Simulation summary

Task: estimate the r2SCAN+rVV10 result for monoclinic AlBNP (space group No. 12) (at 5 GPa).
Answer: distance from Al to its farthest first-shell neighbor 2.068 Å and ΔV/V -4.243 %

Task: estimate the DFT-PBEsol result for rhombohedral magnesium lutetium hafnium oxide (MgLu2HfO6) (space group No. 146).
Answer: calculated energy gap 4.50 eV

Task: estimate the DFT-r2SCAN result for Ti2CrGa2 (space group P4/mbm).
Answer: electronic density of states near the Fermi level (within about 0.2 eV) 0.777 states/eV per atom, spin polarization near the Fermi level -35.09 % and largest atomic spin magnetic moment 3.307 μB

Q: What does TM give for tetragonal cerium manganese copper germanide (CeMnCuGe2) (space group No. 119)?
A: The electronic density of states near the Fermi level (within about 0.2 eV) is 1.709 states/eV per atom, the spin polarization near the Fermi level is 47.72 % and the largest atomic spin magnetic moment is 3.196 μB.

Task: estimate the DFT-HSE06 result for Ge5STe4 (space group C2/m).
Answer: calculated energy gap 0.50 eV

Q: What does DFT-r2SCAN give for tetragonal strontium zirconium nickel antimonide (Sr2ZrNi3Sb4) (space group No. 115)?
A: The C33 is 126.2 GPa, the C44 is 3.54 GPa, the Poisson's ratio from the Hill-averaged bulk and shear moduli is 0.414, the polycrystalline longitudinal elastic wave velocity v_l is 3.776 km/s, the aggregate shear-wave velocity V_S is 1.449 km/s and the elastic Debye temperature θ_D is 173.3 K.

Task: estimate the r2SCAN+D3(BJ) result for monoclinic SO3 (sulfur(VI) oxide) (space group No. 14).
Answer: distance from oxygen to the closest atom in its first coordination shell 1.401 Å and distance from O to its farthest first-shell neighbor 1.629 Å

Task: estimate the rev-vdW-DF2 result for TaMo3S2Se4Te2 (space group P3m1).
Answer: electronic density of states near the Fermi level (within about 0.4 eV) 0.283 states/eV per atom

Task: estimate the GLLB-SC result for monoclinic Ag2ZnSiS4 (space group No. 7) (at 3 GPa).
Answer: orientationally averaged effective hole mass (harmonic average) 0.886 m_e

Q: What does DFT-PBEsol give for Ba2PtCuAl4 (space group Amm2)?
A: The lowest ω_opt(Γ) (< 0 if imaginary) is 58.38 cm⁻¹.

Task: estimate the MS1 result for trigonal ruthenium molybdenum nitride (Ru3MoN2) (space group No. 156).
Answer: formation energy from the elements 0.48 eV atom⁻¹

Q: What does DFT-PBEsol give for monoclinic NpSi2 (neptunium disilicide) (space group No. 15) (+4.5% biaxial strain in the (001) plane)?
A: The a-axis lattice constant is 5.734 Å, the cell parameter along the b axis is 5.728 Å, the cell length c is 7.345 Å, the crystallographic density D_x is 8.738 g/cm^3, the average nearest-neighbor distance is 2.535 Å and the distance from neptunium to the closest atom in its first coordination shell is 3.019 Å.
In experiments on unstrained NpSi2 (ThSi2 type, I41/amd), the density is 9.03 g/cm³ (X-ray).